gaseous Fe(allyl) (name: (allyl)iron) was studied in ωB97X-D3(BJ) (remark: a ground state's spin is unsure), where its zero-point energy equals 1.871 eV.

Within ωB97X-D3(BJ), gaseous ZrCl3(OiPr)⁺ (doublet, cation of: trichloro(isopropoxo)zirconium) is found to have a zero-point energy of 2.698 eV.

Within ωB97X-D3(BJ), gaseous Sn(OtBu) (name: (tert-butoxo)tin) is found to have a zero-point energy of 3.418 eV.

Within ωB97X-D3(BJ), gaseous SnCl3(NMe2)⁺ (doublet, cation of: trichloro(dimethylamido)tin) is found to have a zero-point energy of 2.301 eV.